BeZnCd8S4Te6 (space group Pm) by HSE06 -> alloy formation enthalpy from the R3m parent compounds BeCd4S2Te3 and ZnCd4S2Te3 -1.444 meV atom⁻¹